Computed values

cubic Sb2Tl7 (Im-3m, No. 229) / r2SCAN+rVV10 / electrons per atom (filled shells, Tl 6s) 1.6 / band centre from the Fermi level (filled shells, Tl 6s) -5.69 eV / electrons per atom (filled shells, Tl 6p) 1.4 / band centre from the Fermi level (filled shells, Tl 6p) -3.91 eV / electrons per atom (filled shells, Sb 5s) 1.6 / band centre from the Fermi level (filled shells, Sb 5s) -8.68 eV
Tl2ThF6 (P-62m) / r2SCAN / electron effective mass 0.59 m_e
orthorhombic Al11Y3 (Immm, No. 71) / r2SCAN / interband ε2 (3 eV) 19 / interband ε2 (5 eV) 5.5
HfZrBiSb (P-6m2) / r2SCAN+rVV10 / volume 25 Å³/atom
SrAsS3 (P1) / r2SCAN+rVV10 / electron effective mass 1.10 m_e
orthorhombic Al3O7PmSr (Cmm2, No. 35) / r2SCAN / distance to the next valence band 0.05 eV
C13H8N2O5 (Fdd2) / r2SCAN+rVV10 shifted to the HSE06 gap / refractive index at 589 nm (along a) 1.92 / refractive index at 589 nm (along b) 1.80 / refractive index at 589 nm (along c) 2.00
orthorhombic NiSiY2 (Amm2, No. 38) / r2SCAN / reflectance (450 nm) 43 % / reflectance (550 nm) 56 % / reflectance (633 nm) 54 % / reflectance (650 nm) 54 %